SrSn4Se5 (C2/m)
functional: DFT-PBEsol
calculated gap between filled and empty levels: 0.093 eV

WMo₂VTe₈ (P6̄m2), neutral antisite vanadium on the Te sublattice (site 1 of 4), 36-atom supercell
functional: DFT-r2SCAN
calculated gap between filled and empty levels: 0.000 eV

CdI2-type HfSe₂, In incorporated on the Hf sublattice (InHf), 25% In-doped
functional: optB88-vdW
calculated gap between filled and empty levels: 0.000 eV

antiperovskite Ba3SnO (Pm-3m)
functional: DFT (LDA)
calculated gap between filled and empty levels: 0.000 eV

Na₃MoCl₆ (P3̄1c), neutral Na vacancy defect (VNa) (site 1 of 2), 40-atom supercell
functional: DFT-HSE06
calculated gap between filled and empty levels: 1.036 eV
net spin moment of the cell: 11 μB
largest spin moment on one atom: 2.330 μB

ZnSnSb₂ (I4̄2d), P incorporated on the Sn sublattice (PSn), 1-in-8 replacement
functional: DFT-HSE06
calculated gap between filled and empty levels: 0.000 eV

Hf₄Se₅Te₃ (Pm), neutral Te self-interstitial (Teᵢ), 24-atom supercell
functional: DFT (LDA)
calculated gap between filled and empty levels: 0.124 eV

Hg₄Zn₂Se₃Te₃ (Pm), As incorporated on the Te sublattice (AsTe) (next to 4 Hg), 1-in-6 replacement
functional: DFT-PBEsol
calculated gap between filled and empty levels: 0.000 eV

Pb₃Sn₂SSe₄ (I4/mmm)
functional: DFT-HSE06
calculated gap between filled and empty levels: 0.168 eV

Sn2Ge2SeTe3 (R3m), neutral Se vacancy, 32-atom cell
functional: DFT-HSE06
remark: doubtful
calculated gap between filled and empty levels: 0.091 eV

Cd₄SiSe₆ (Cc), In incorporated on the Si sublattice (InSi), 1-in-4 replacement
functional: CAM-B3LYP
calculated gap between filled and empty levels: 0.000 eV

CaCuW2O8 (P-1)
functional: DFT-HSE06
calculated gap between filled and empty levels: 3.106 eV
largest spin moment on one atom: 0.765 μB

Ga₅Al₃P₈ (Pmm2), neutral P vacancy defect (VP) (site 2 of 5), 32-atom supercell
functional: DFT-HSE06
calculated gap between filled and empty levels: 0.000 eV

alpha2-Ti₃Al, Rh incorporated on the Al sublattice (RhAl), 1-in-6 replacement
functional: HSE12
calculated gap between filled and empty levels: 0.000 eV

Ag₂Sn₃Se₈ (C2/m), neutral antisite Ag on the Sn sublattice (AgSn) (site 1 of 2), 26-atom supercell
functional: WC
calculated gap between filled and empty levels: 0.000 eV

ZrS₃ (P2₁/m), Y incorporated on the Zr sublattice (YZr), 1-in-8 replacement
functional: DD-RSH-CAM
remark: doubtful: the k-mesh, or the interpolation on it, may be too coarse
calculated gap between filled and empty levels: 0.320 eV

B3 MgSe, Rh incorporated on the Mg sublattice (RhMg), 12.5% Rh-doped
functional: MGGAC
calculated gap between filled and empty levels: 1.133 eV

AgIn₂Po₃At (P1), Zn incorporated on the In sublattice (ZnIn) (next to 4 Po), 1-in-8 replacement
functional: MS1
calculated gap between filled and empty levels: 0.000 eV

BaV₂O₆ (C222), P incorporated on the O sublattice (P_O) (site 1 of 5), 1-in-18 replacement
functional: DFT-r2SCAN
calculated gap between filled and empty levels: 1.027 eV

SnS2 (I41/amd), Ge substituting for S, 1 in 16
functional: DFT-HSE06
remark: doubtful: the moment doesn't fit the electron count, so bands are partly filled on this k-mesh
calculated gap between filled and empty levels: 0.000 eV
net spin moment of the cell: 1 μB
largest spin moment on one atom: 0.227 μB

Zr2N2Se (P63/mmc), P substituting for N, 1 in 16
functional: BLYP
calculated gap between filled and empty levels: 0.102 eV

CaInVF₆ (P312), neutral F vacancy defect (Va_F), 27-atom supercell
functional: DFT-HSE06
calculated gap between filled and empty levels: 0.525 eV
net spin moment of the cell: 7 μB
largest spin moment on one atom: 2.176 μB

Mg₂Cd₄HgSe₇ (R3m), As incorporated on the Se sublattice (AsSe) (site 3 of 7), 1-in-28 replacement
functional: DFT-HSE06
calculated gap between filled and empty levels: 0.000 eV

Cs₄RuO₄ (I4/m), Br incorporated on the O sublattice (BrO), 1-in-16 replacement
functional: DFT-HSE06
remark: not the ground state
calculated gap between filled and empty levels: 0.559 eV
net spin moment of the cell: 7 μB
largest spin moment on one atom: 1.197 μB